DFT results

PBEsol run on As2 Ba1 Ni1 Pd1 (space group I-4m2, no. 119), (110) in-plane biaxial strain of +0.5% finished: atomic volume = 20.6 Å³/atom
PBEsol run on MgNiTi2O6 (space group R3), +2% biaxial strain in the (0001) plane finished: atomic volume = 10.2 Å³/atom
PBE run on LiRuN (space group P63mc), +2.4% biaxial strain in the (0001) plane finished: ΔE vs. the undeformed cell = 18.07 meV atom⁻¹, average in-plane normal stress (+ tensile, − compressive) = 9.286 GPa
r2SCAN run on Lu3 S1 Sc5 (space group P-62m, no. 189) finished: ρ = 5.991 g/cm3, avg. NN distance rNN = 2.947 Å, length of lattice vector a = 8.354 Å, c-axis length = 3.585 Å, average of the 11 shortest interatomic distances from the S site = 3.051 Å